{"compound": "amorphous ZrO2 film on amorphous Al2O3", "system": "Al atom (bonded to 5 O at 1.76 to 1.90 Å; 4.4 Å from the defect's centre; 0.3 Å into the amorphous Al2O3 from the interface) at interstitial H (charge +1; 1.6 Å into the amorphous Al2O3 from the interface) in a stack", "method": "HSE06", "remark": "one small model of the interface", "ground-state IAO charge of Al [e]": 1.18}